First-principles data

At the DFT (LDA) level, Ti6Ga2O (space group Fm-3m) shows a G_H of 58.37 GPa, a VRH-averaged elastic modulus E of 156.1 GPa, an elastic modulus C11 of 195.1 GPa, an elastic modulus C12 of 142.1 GPa, an elastic modulus C44 of 98.23 GPa and a ν_VRH of 0.337.
According to PET-OMat-S (machine-learned potential), monoclinic Be2Zn3Se3TeS (space group Cm, monoclinic) has a G_H of 34.30 GPa, a VRH-averaged elastic modulus E of 86.57 GPa, a ν_VRH of 0.262, a longitudinal wave speed c_L in a polycrystal of 4.730 km/s, a polycrystalline shear wave velocity of 2.686 km/s and an elastic-constant Debye temperature T_D of 320.6 K.
At the vdW-DF-C09 level, tetragonal ordered Rb0.5K0.5AgSe (space group P4mm, tetragonal) shows a G_H of 12.84 GPa, a VRH-averaged elastic modulus E of 34.36 GPa, an elastic modulus C11 of 64.43 GPa, an elastic modulus C12 of 16.36 GPa and an elastic modulus C13 of 26.64 GPa.
According to PET-OMAD-S (machine-learned potential), rhombohedral In3Ga2N4As (space group R3m, rhombohedral) has a G_H of 42.42 GPa, a VRH-averaged elastic modulus E of 113.3 GPa, an elastic modulus C11 of 177.2 GPa, an elastic modulus C12 of 94.56 GPa, an elastic modulus C13 of 67.82 GPa and an elastic modulus C33 of 219.6 GPa.
According to HISS, La2Al3Si (space group Pmm2) has a G_H of 63.12 GPa, a VRH-averaged elastic modulus E of 148.4 GPa, a ν_VRH of 0.175, a longitudinal wave speed c_L in a polycrystal of 6.003 km/s, a polycrystalline shear wave velocity of 3.767 km/s and an elastic-constant Debye temperature T_D of 427.7 K.
At the DFT-PBEsol level, monoclinic ordered NaHf1.5Zr0.5N3 (space group Cm, monoclinic) shows a G_H of 90.53 GPa, a VRH-averaged elastic modulus E of 223.9 GPa, a maximum phonon frequency at Γ (simulation cell) of 669.3 cm-1, a ΔE_mix vs. P-3m1 NaHf2N3 and P-3m1 NaZr2N3 of 0.541 meV/atom, a ν_VRH of 0.237 and a longitudinal wave speed c_L in a polycrystal of 5.599 km/s.
According to PET-MAD-S 1.6 (machine-learned potential), rhombohedral Y2InSe (space group R-3m, rhombohedral) has a G_H of 27.33 GPa, a VRH-averaged elastic modulus E of 71.74 GPa, an elastic modulus C11 of 92.97 GPa, an elastic modulus C12 of 34.55 GPa, an elastic modulus C13 of 58.65 GPa and an elastic modulus C33 of 89.47 GPa.
According to PET-MAD-S 1.6 (machine-learned potential), tetragonal BaGa2SiN4 (space group I-42m, tetragonal) has a G_H of 67.37 GPa, a VRH-averaged elastic modulus E of 175.1 GPa, an elastic modulus C11 of 239.3 GPa, an elastic modulus C12 of 115.2 GPa, an elastic modulus C13 of 117.8 GPa and an elastic modulus C33 of 159.2 GPa.
According to DFT-PBEsol, Sr2AuAs (space group Fm-3m) has a G_H of 29.67 GPa, a VRH-averaged elastic modulus E of 73.86 GPa, an elastic modulus C11 of 102.3 GPa, an elastic modulus C12 of 21.19 GPa and an elastic modulus C44 of 24.03 GPa.
According to PET-OMAD-S (machine-learned potential), orthorhombic PbSi5C2 (space group Amm2, orthorhombic) has a G_H of 40.56 GPa, a VRH-averaged elastic modulus E of 106.7 GPa, a ν_VRH of 0.315, a longitudinal wave speed c_L in a polycrystal of 5.665 km/s, a polycrystalline shear wave velocity of 2.946 km/s and an elastic-constant Debye temperature T_D of 385.5 K.
According to PET-MAD-S 1.6 (machine-learned potential), trigonal Cs2LiRhF6 (space group P-3m1, trigonal) has a G_H of 12.17 GPa, a VRH-averaged elastic modulus E of 31.73 GPa, an elastic modulus C11 of 47.09 GPa, an elastic modulus C12 of 19.32 GPa, an elastic modulus C13 of 10.38 GPa and an elastic modulus C33 of 69.99 GPa.
According to PET-OMAD-S (machine-learned potential), cubic LiZrRuP (space group F-43m, cubic) has a G_H of 53.10 GPa, a VRH-averaged elastic modulus E of 143.1 GPa, an elastic modulus C11 of 199.0 GPa, an elastic modulus C12 of 134.5 GPa, an elastic modulus C44 of 74.17 GPa and a ν_VRH of 0.347.
According to DFT-PBEsol, triclinic Sn3Pb5O12 (space group P1, triclinic) has a G_H of 41.96 GPa, a VRH-averaged elastic modulus E of 108.6 GPa, a maximum phonon frequency at Γ (simulation cell) of 602.2 cm-1, a ΔE_mix vs. P21/c Pb2O3 and P21/c Sn2O3 of -64.18 meV/atom, a ν_VRH of 0.294 and a longitudinal wave speed c_L in a polycrystal of 4.012 km/s.
At the SevenNet-0 (machine-learned potential) level, tetragonal ordered CuSn0.5Ge0.5As2 (space group I-4, tetragonal) shows a G_H of 7.34 GPa, a VRH-averaged elastic modulus E of 21.17 GPa, a maximum phonon frequency at Γ (simulation cell) of 217.9 cm-1, a ΔE_mix vs. I-42d CuGeAs2 and I-42d CuSnAs2 of 4.909 meV/atom and a ν_VRH of 0.443.
According to PET-OMAD-S (machine-learned potential), monoclinic Sr2ZnPbS4 (space group P2/m, monoclinic) has a G_H of 25.14 GPa, a VRH-averaged elastic modulus E of 63.75 GPa, a ν_VRH of 0.268, a longitudinal wave speed c_L in a polycrystal of 3.985 km/s, a polycrystalline shear wave velocity of 2.244 km/s and an elastic-constant Debye temperature T_D of 257.8 K.
At the optB88-vdW level, rhombohedral LaHI2 (space group R3m, rhombohedral) shows a G_H of 14.27 GPa, a VRH-averaged elastic modulus E of 35.64 GPa, an elastic modulus C11 of 71.97 GPa, an elastic modulus C12 of 18.29 GPa, an elastic modulus C13 of 7.51 GPa and an elastic modulus C33 of 28.16 GPa.
According to PET-OMAD-S (machine-learned potential), tetragonal ordered Hf0.5Zr0.5Ge (space group P4/mmm, tetragonal) has a G_H of 54.71 GPa, a VRH-averaged elastic modulus E of 141.8 GPa, an elastic modulus C11 of 186.8 GPa, an elastic modulus C12 of 132.2 GPa, an elastic modulus C13 of 28.54 GPa and an elastic modulus C33 of 291.9 GPa.
According to MACE-MPA-0 (machine-learned potential), BaSr2ZrAl2O9 (space group P-3m1) has a G_H of 67.10 GPa, a VRH-averaged elastic modulus E of 174.4 GPa, an elastic modulus C11 of 231.6 GPa, an elastic modulus C12 of 100.2 GPa, an elastic modulus C13 of 101.9 GPa and an elastic modulus C33 of 237.1 GPa.
According to PET-MAD-S 1.6 (machine-learned potential), tetragonal MgAgP (space group P4/nmm, tetragonal) has a G_H of 35.46 GPa, a VRH-averaged elastic modulus E of 93.17 GPa, an elastic modulus C11 of 136.0 GPa, an elastic modulus C12 of 45.99 GPa, an elastic modulus C13 of 64.89 GPa and an elastic modulus C33 of 128.2 GPa.
At the SevenNet-l3i5 (machine-learned potential) level, tetragonal BaNiRhGe2 (space group I-4m2, tetragonal) (remark: doubtful: it relaxed to a cell whose proportions differ from the given one's by over 8%) shows a G_H of 18.47 GPa, a VRH-averaged elastic modulus E of 49.06 GPa, an elastic modulus C11 of 89.23 GPa, an elastic modulus C12 of 29.40 GPa, an elastic modulus C13 of 38.12 GPa and an elastic modulus C33 of 50.93 GPa.
At the PET-OMat-S (machine-learned potential) level, hexagonal W2Ru3Al3 (space group P-6m2, hexagonal) shows a G_H of 61.39 GPa, a VRH-averaged elastic modulus E of 168.5 GPa, an elastic modulus C11 of 313.8 GPa, an elastic modulus C12 of 146.7 GPa, an elastic modulus C13 of 175.1 GPa and an elastic modulus C33 of 371.2 GPa.
According to DFT-r2SCAN, chalcopyrite BeSiN2 has a G_H of 187.3 GPa, a VRH-averaged elastic modulus E of 444.6 GPa, an elastic modulus C11 of 386.5 GPa, an elastic modulus C12 of 147.6 GPa and an elastic modulus C13 of 159.8 GPa.
According to PET-MAD-S 1.6 (machine-learned potential), tetragonal TaTiPd2 (space group P4mm, tetragonal) has a G_H of 56.53 GPa, a VRH-averaged elastic modulus E of 151.7 GPa, an elastic modulus C11 of 192.0 GPa, an elastic modulus C12 of 150.3 GPa, an elastic modulus C13 of 138.2 GPa and an elastic modulus C33 of 198.1 GPa.
According to PET-OMAD-S (machine-learned potential), tetragonal Ta5NbN6 (space group I4/mmm, tetragonal) has a G_H of 167.8 GPa, a VRH-averaged elastic modulus E of 421.5 GPa, a maximum phonon frequency at Γ (simulation cell) of 723.7 cm-1, a ν_VRH of 0.256, a longitudinal wave speed c_L in a polycrystal of 6.515 km/s and a polycrystalline shear wave velocity of 3.732 km/s.